Ba2TaO4 (P4/mmm) was studied in r²SCAN, from the optical spectrum, where its intraband plasma frequency equals 3.12 eV. Within r2SCAN meta-GGA, tetragonal Be₄HfN₄ (No. 87) is found to have a ρ_calc of 6.38 g/cm³, an energy above the convex hull of competing phases of 164 meV atom⁻¹ and an E_coh per atom of 5.75 eV/atom. Within r2SCAN meta-GGA, triclinic S₂Sc₂Se₂Te₃Y₂ (No. 2) is found to have a magnetic moment of 0.00 μB/atom. Within r2SCAN meta-GGA, hexagonal In₃NiRhRuZr₃(202̄1) surface (No. 174) (no spin) is found to have a surface formation energy of 1.62 J/m². Within vdW-DF3-opt2, monoclinic yttrium monocarbide (No. 12) is found to have a heat of formation of -0.33 eV/atom. Within r2SCAN meta-GGA, tetragonal MnRuSn(001) surface (No. 129) is found to have a surface formation energy of 0.54 J/m². Within r2SCAN meta-GGA, FeCo9 (P4/m) is found to have a mean atomic volume of 10.9 Å³/atom. Within r²SCAN+rVV10, monoclinic Cu₂HfSe₃ (No. 12) is found to have a magnetic moment of 0.00 μB/atom. tetragonal K₃O₁₂Tc₄ (No. 123) was studied in r²SCAN+rVV10, where its magnetic moment equals 0.00 μB/atom. Within r2SCAN meta-GGA, AgBS2 (I-42d) is found to have a K_0 of 99 GPa. tetragonal Au₄Ti (No. 87) was studied in r2SCAN meta-GGA, where its mean atomic volume equals 17.0 Å³/atom. Within r2SCAN meta-GGA, rhombohedral CMgN₃Sc (No. 160) is found to have an ε_inf of 4.84, a lowest zone-center optical phonon frequency of 146 cm⁻¹ and a highest optical phonon frequency for q → 0 including the nonanalytic term of 2284 cm⁻¹.